Computed values

Potassium replacing aluminum (KAl) in aluminium nitride (total spin moment of 0 μB in the +2 charge state and 1 μB in the +1 charge state) was studied in DFT (r2SCAN) (remark: the spin is unsure; may be a broken-symmetry spin state; such values missed their lab check), where its relaxation energy (charge +2, from the geometry of charge +1) equals 0.61 eV, its Huang Rhys factor (charge +2, from the geometry of charge +1) equals 9.2, its effective phonon energy (charge +2, along the +2/+1 configuration coordinate) equals 55 meV, its relaxation energy (charge +1, from the geometry of charge +2) equals 0.47 eV, its Huang Rhys factor (charge +1, from the geometry of charge +2) equals 6.9 and its effective phonon energy (charge +1, along the +2/+1 configuration coordinate) equals 53 meV. Within RPBE//rev-vdW-DF2, the dissociation of adsorbed SiH2I2 into adsorbed SiH2I and I on the Br-covered, Si-terminated TaSi2(10-12) surface (7.9 Br nm⁻²) (A = 1.53 nm²) (remark: not checked against measurements; the surface itself rearranges; an adsorbed state may be short-lived; it may split as it lands; the layer rearranges into a higher form than its reference, and a lower one may exist; the layer has a lower arrangement that the search missed; may include a further rebuilding of the surface) is found to have a reaction energy (each species adsorbed separately) of 1.84 eV. Within r2SCAN+rVV10, a free-standing ZrO2 slab (parent phase: polar orthorhombic Pca21, orientation: (011), cation layers: 12) (polar axis ∥ c, adsorbate-free) (remark: the same calculation in HSE06 missed its lab check; it may have no barrier to the lower form; only metastable; the k-mesh can miss a band edge) is found to have an ionisation energy (from the bulk band edge, polarization's positive face) of 5.32 eV and an ionisation energy (from the bulk band edge, polarization's negative face) of 7.63 eV. Diffusion of indium-site scandium via indium vacancies in indium monophosphide (path: the lowest for long-range travel, charge -3) was studied in DFT (r2SCAN) (remark: a rival form or path lies close; this method missed its lab check), where its migration volume (positive if pressure raises the barrier) equals -0.2 Å³, its slope of the migration barrier with tensile biaxial strain in the (001) plane (minimum over orientations) equals -40 meV/%, its slope of the migration barrier with tensile biaxial strain in the (001) plane (maximum over orientations) equals 76 meV/%, its slope of the migration barrier with tensile strain under uniaxial stress along [110] (minimum over orientations) equals -26 meV/% and its slope of the migration barrier with tensile strain under uniaxial stress along [110] (maximum over orientations) equals 63 meV/%. Within r2SCAN+rVV10, the etch step (*O)SnF3 + H2O(g) → *OH + SnF3(OH)(g) (H2O breaking the last Sn-O back bond; once the site has reacted with 2 HF; Sn in place of the reacting Si atom; the site also has a dative bond to *OH) on α-cristobalite SiO2(101) with 4.9 single silanols per nm² (1.63 nm² cell) (remark: this method missed its lab check on barriers; a better way to the gas may need less; a higher saddle may lie on the way; other bonds change too; the saddle may be that of another motion) is found to have an overall barrier (largest rise from any state to a later one, desorption included) of 2.51 eV. Within hybrid DFT (HSE06), interstitial oxygen near the interface between amorphous HfO2 and the underlying amorphous In3GaZn2O8 (5.8 Å into the amorphous In3GaZn2O8 from interface 2, bonded to 1 O at charge +2, bonded to 1 Ga + 2 In + 1 Zn at charge -2, Fermi level at the VBM of amorphous In3GaZn2O8, against O2 molecules) (remark: one site in one model; the defect moves or rebonds away from this site; not converged with the cell's size; its depth differs with its charge; not checked against measurements) is found to have a formation energy (charge +1) of 0.51 eV. Within optB86b-vdW, a 6-layer stack of BN in Ab Ca Ab Ca Ab Bc stacking (stacking notation starts at the bottom, capitals mark anions) (remark: not checked against measurements) is found to have a spacing between the facing atomic planes of layers 1 and 2 (from the bottom) of 3.255 Å, a spacing between the facing atomic planes of layers 2 and 3 (from the bottom) of 3.246 Å, a spacing between the facing atomic planes of layers 3 and 4 (from the bottom) of 3.246 Å, a spacing between the facing atomic planes of layers 4 and 5 (from the bottom) of 3.247 Å and a spacing between the facing atomic planes of layers 5 and 6 (from the bottom) of 3.258 Å. Within ωB97M-V//r2SCAN+rVV10, SiH(NMe2)3 adsorbed on Ge(100)-(2×1), with one OH and one H on each dimer, and every OH on the same side of the row (adsorbed as the whole molecule, 0.78 per square nanometre) (remark: not checked against measurements; at best metastable, as a reacted form is lower in r2SCAN+rVV10) is found to have an adsorption energy (negative if bound) of -0.85 eV. An O atom (bonded to 3 Ga; 3.66 Å from the defect) at interstitial H (charge -1; as a hydroxyl; nearest metals Ga at 2.6 Å, Ga at 2.6 Å, Ga at 2.7 Å, Ga at 2.8 Å and Ga at 3.0 Å) in amorphous indium gallium oxide with an atomic In:Ga ratio of 1:5 was studied in DFT (r2SCAN) (remark: such values missed their lab check; a learned potential made the glass; metals trap two of the electrons, and in HSE06 such forms are almost never as stable as charge +1; includes a lasting rearrangement of the glass), where its quadrupole coupling C_Q of ¹⁷O equals 5.98 MHz and its field-gradient asymmetry η equals 0.35. The ligand transfer F* + BBr3 → Br* + BFBr2, which hands Br to a top Al atom (originally bonded to 2 O and 2 F) on fluorinated alpha-Al2O3(0001), 10.2 F/nm² (cell area 1.37 nm²) was studied in ωB97M-V//r2SCAN+rVV10 (remark: r2SCAN+rVV10 missed its lab check on barriers; no saddle was found; the starting site has a lower form), where its overall barrier (largest rise from any state to a later one, desorption included) equals 0.49 eV. Within DFT (r2SCAN), interstitial indium (In_{i}) diffusion in cubic trimolybdenum silicide (No. 223) (remark: not checked against measurements) is found to have a migration barrier (in all three dimensions) of 2.88 eV and a solution energy at the highest saddle (against bulk In) of 10.82 eV. the gas-phase oxidative addition Rh(MeCp) + PH3 → RhH(MeCp)(PH2) was studied in ωB97M-V//ωB97X-D3(BJ) (remark: this method missed its lab check on activation energies), where its transition-state enthalpy at 298 K (relative to the separated reactants, triplet path, step 2 of 2) equals -102.3 kJ/mol. Within ωB97M-V/C-PCM//B3LYP-D4 with no outer waters, [Mn(C3H4N2)(H2O)5]²⁺ + C3H4N2 ⇌ [Mn(C3H4N2)2(H2O)4]²⁺ + H2O in water (ligand, in any protonation state: imidazole) (remark: the same calculation in ωB97M-V/SMD missed its lab check) is found to have a log10 of the binding constant at 25 °C of 3.5. SiF4/β-Ga2O3(010) (clean surface) (coverage 0.73 per nm², reacted: split into SiF3 (on Ga and O) and F (on Ga), 1 Si-F bond opened) was studied in HSE06-D3//r2SCAN+rVV10 (remark: not checked against measurements; the surface is metastable, as it has a lower form; other products may be lower), where its reactive adsorption energy from the gas (negative if exothermic) equals -2.60 eV. A surface Si atom (bonded to 3 N, and to O of the adsorbate; 0.3 Å below the adsorbate-free surface's top heavy atom; Si-N 1.61 to 1.81 Å, Si-adsorbate O 1.78 Å) beside intact adsorbed CO2 on bare β-Si3N4 (0001) surface (adsorbed at a surface density of 0.67 × 10¹⁴ per cm²) was studied in r2SCAN ΔSCF on r2SCAN+rVV10 geometries (remark: its lab check passed, but had no case like this; the surface is metastable, as it has a lower form), where its core-level Si 2p3/2 binding energy (from the vacuum level of the adsorbate-free surface, calibrated to one measured line) equals 107.32 eV, its core-level Si 2p3/2 binding-energy shift (relative to the substrate's own line) equals 0.51 eV, its initial-state part of the Si 2p3/2 shift (relative to the substrate's own line) equals 0.39 eV and its final-state (screening) part of the Si 2p3/2 shift (relative to the substrate's own line) equals 0.12 eV. The complex formed by an oxygen vacancy and titanium replacing hafnium (VO–TiHf) in tetragonal hafnium(IV) silicate (No. 141) (charge -1, spin 1/2, about Cs symmetry, nucleus: Ti with 7 O at 2.11 to 2.27 Å, part of the defect and with the most spin) was studied in PBEsol on HSE06 geometries, where its net spin on the atom (in its Voronoi cell) equals 0.923 electrons. the second transition state in the aqueous cleavage of the Si-N bond of Si(OH)3-N(SiH3)2 (a cluster model of silicon nitride) by H2O2 (keeping its O-O bond) (3 further explicit waters, etchant at 1 mol/L, associative path; at this point: H transfer) was studied in ωB97M-V/SMD//B3LYP-D4, where its Si-N Wiberg bond order (bond to the leaving group) equals 0.51, its intrinsic atomic orbital charge on the central Si equals 1.82 e and its intrinsic atomic orbital charge on the leaving N equals -1.24 e. the gas-phase reaction SiH2(NEt2)2 + HF → SiH2F(NEt2) + HNEt2 was studied in ωB97M-V//PBE0-D3(BJ) (remark: not checked against measurements; the reactants first form a complex; the barrier from the reactants' complex may be much higher), where its activation enthalpy at 298 K (one step, from separated reactants) equals -3.1 kJ/mol, its Gibbs energy of activation at 298 K and 1 bar (one step, from separated reactants) equals 47 kJ/mol, its Gibbs energy of activation at 500 K and 1 bar (one step, from separated reactants) equals 80 kJ/mol and its Gibbs energy of activation at 700 K and 1 bar (one step, from separated reactants) equals 113 kJ/mol. The reaction Si-O + HCl → Si-Cl + H-O of one molecule with one Si-O bond in a-SiOₓ (x = 1.5, Si44O66 model) (at one 1.66 Å bond picked for a low transition state, with the attacked Si bonded to 3 O and 1 Si, and the leaving O to 2 Si at an angle of 121° to the bond, before the molecule comes) was studied in r2SCAN+rVV10 (remark: the glass is a bond-switching model), where its Bader charge of the attacked Si equals 2.34 e and its Bader charge of the leaving O equals -1.63 e. The complex formed by yttrium replacing hafnium and tantalum replacing hafnium (YHf–TaHf) in monoclinic hafnium(IV) oxide (No. 14) (charge -1, spin 1/2, about C1 symmetry, nucleus: O with 1 Hf at 2.00 Å, 1 Ta at 2.02 Å and 1 Y at 2.28 Å, 2.02 Å from the atom with the most spin) was studied in hybrid DFT (HSE06), where its net p spin on the atom (in its PAW sphere) equals 0.004 electrons. Within rev-vdW-DF2, Ru(acac)2(CO)2 adsorbed on Al-terminated RuAl(100) precovered with 4.3 C2H5 per nm² (1.61 nm² cell, acac: acetylacetonate) is found to have a net Bader charge on the adsorbate of -2.66 e, a work function change on adsorption of 0.20 eV and a highest harmonic wavenumber of the adsorbate of 3089 cm-1. halite-structured ZnO with a cation-site Na occupancy of 4.17% and compensating oxygen vacancies making up 2.08% of the O sublattice (zero external stress, random alloy modelled by one Zn46Na2O47 SQS) was studied in DFT (LDA) (remark: not checked against measurements), where its lattice constant a equals 4.221 Å. Within RPBE//rev-vdW-DF2, the reaction SiF4* → SiF3* + F* on Si-terminated tetragonal WSi2(112) precovered with 14.5 Si per nm² (1.24 nm² cell) (remark: the surface itself rearranges; an adsorbed state may be short-lived; the barrier may be far too high, as the path may not begin at the reactant's lowest pose; the search may have missed a lower arrangement of the layer; DFT didn't follow the whole path) is found to have a reverse activation barrier from the separately adsorbed products of 1.86 eV. Within r2SCAN on HSE06 geometries, the complex formed by sulfur replacing oxygen and sulfur replacing oxygen (SO–SO) in zinc monoxide (charge +1, spin 1/2, about Cs symmetry, nucleus: Zn with 3 O at 1.93 to 1.94 Å and 1 S at 2.34 Å, 2.34 Å from the atom with the most spin, mean of 2 alike) (remark: this charge is never the stable one; the isotropic part lacks core polarization) is found to have an isotropic ⁶⁷Zn hyperfine coupling a of -8.88 MHz and an axial ⁶⁷Zn hyperfine coupling b (A∥ = a + 2b) of 4.19 MHz. the reaction Ni(CH2CHCH2)(Cp)* → Ni(CH2CHCH2)* + (Cp)* on Ni/Si-terminated NiSi(010) (axes b < a < c) was studied in rev-vdW-DF2 (remark: this method missed its lab check), where its activation barrier from the adsorbed reactant equals 0.19 eV and its energy of the transition state relative to the gas-phase reactant equals -2.48 eV. the gas-phase silylation Sc(Me-amd)Cp2 + Si2H6 → Sc(SiH3)Cp2 + SiH3N(C(CH3)(NCH3))(CH3) (Me-amd: N,N'-dimethylacetamidinate) was studied in PBE0-D3(BJ)//ωB97X-D3(BJ) (remark: not checked against measurements), where its reaction enthalpy at 298 K equals 128.3 kJ/mol. The band of the C-C stretch of CH3 bonded to C (mixed with the bend of CH bonded to two C and Ru; one mode per cell) at the reacting site after the step Ru(EtCp)2 → C14H17Ru* + H* (Ru(EtCp)2 dissociates at a C-H bond of an ethyl's CH3) on adsorbate-free Ir(111) (simulation cell of 1.0 nm²) was studied in DFT (PBEsol) (remark: the product may have lower forms), where its mean length of the stretching bonds equals 1.526 Å. aqueous Si–N bond cleavage in Si(OH)3-NHSiH3 (Si3N4 cluster model) by H2O with the assistance of HF (explicit solvation by 3 further H2O, 1 mol dm⁻³ etchant, by an associative mechanism) was studied in ωB97M-V/SMD//B3LYP-D4 (remark: this method missed its lab check; the change with temperature is unreliable; another of the molecules may react from a side branch more easily; ωB97M-V's Si-N barriers are far below those from measured etch rates), where its Gibbs energy barrier at 80 °C (largest rise from the reactants or any minimum reached first) equals 61.1 kJ/mol. An O atom (bonded to 3 In; 3.58 Å from the defect) at an O vacancy with one H 2.9 Å away (charge -1; as H on metal; the missing O was bonded to 2 In, 1 Ga and 1 Zn; the metals nearest to the vacant site are Ga at 1.6 Å, In at 1.9 Å, Zn at 2.3 Å, In at 2.3 Å and Zn at 3.0 Å) in amorphous In-Ga-Zn oxide (In:Ga:Zn = 2:1:1) was studied in DFT (r2SCAN) (remark: such values missed their lab check; a learned potential made the glass; it may ionize in a larger cell; metals trap two of the electrons, and in HSE06 such forms are almost never as stable as charge +1), where its quadrupole coupling C_Q of ¹⁷O equals 4.06 MHz and its field-gradient asymmetry η equals 0.54. Antimony replacing magnesium (SbMg) in magnesium monoxide (defect charge -1, concentration 1e20 cm⁻³, carrier-phonon scattering not included) was studied in HSE06 (partly with r2SCAN force constants) + T-matrix and Boltzmann transport (remark: the same calculation in r2SCAN missed its lab check on dopants that give free carriers), where its mean phonon-defect scattering rate from the mass change alone (2 THz) equals 2.4 ns⁻¹, its mean phonon-defect scattering rate from the mass change alone (3 THz) equals 33 ns⁻¹, its mean phonon-defect scattering rate from the mass change alone (4 THz) equals 400 ns⁻¹, its mean phonon-defect scattering rate from the mass change alone (6 THz) equals 68 ns⁻¹, its mean phonon-defect scattering rate from the mass change alone (8 THz) equals 29 ns⁻¹ and its mean phonon-defect scattering rate from the mass change alone (12 THz) equals 21 ns⁻¹. Within r2SCAN with half a core hole, an O atom (neighbours In at 2.05 Å (which has 5 O), In at 2.06 Å (5 O), In at 2.16 Å (6 O); 2.6 Å from the defect) at an O vacancy (charge +2; the missing O was bonded to 4 In; nearest metals In at 2.3 Å, In at 2.4 Å, In at 2.5 Å, In at 2.8 Å and In at 3.0 Å) in amorphous indium gallium oxide with an atomic In:Ga ratio of 2:1 (remark: such values missed their lab check; a learned potential made the glass) is found to have a shift of the onset of the O K-edge absorption (relative to the same atom without the defect) of -0.21 eV and a shift of the centroid of the O K-edge absorption (relative to the same atom without the defect) of 0.01 eV. An O atom (neighbours Ga at 1.87 Å (which has 3 O), Zn at 1.92 Å (4 O), Zn at 2.04 Å (5 O), In at 2.43 Å (6 O); 2.78 Å from the defect) at an O vacancy holding one H (charge 0; as H on metal; the missing O was bonded to 1 In, 1 Ga and 1 Zn; nearest metals Zn at 1.7 Å, Ga at 1.8 Å, In at 2.3 Å, Zn at 3.4 Å and Zn at 3.5 Å) in amorphous In-Ga-Zn oxide (In:Ga:Zn = 5:1:6) was studied in LAK on r2SCAN geometries (remark: not checked against measurements; a learned potential made the glass; it may ionize in a larger cell; this form is never the stable one in HSE06), where its isotropic ¹⁷O hyperfine coupling equals -37.9 MHz, its principal ¹⁷O hyperfine value (smallest in size) equals -26.7 MHz, its principal ¹⁷O hyperfine value (middle in size) equals -27.3 MHz and its principal ¹⁷O hyperfine value (largest in size) equals -59.6 MHz.